Simulation summary

TiPdZn6 [C2/m] by DFT (r2SCAN) → avg. NN distance at the Zn site (12 neighbors) 2.740 Å
Zn3CdBi [P21/m] by DFT-PBEsol → avg. NN distance at the Zn site (12 neighbors) 3.003 Å
Mn2Au4Zn3 [C2/m] by DFT (r2SCAN) → avg. NN distance at the Zn site (12 neighbors) 2.828 Å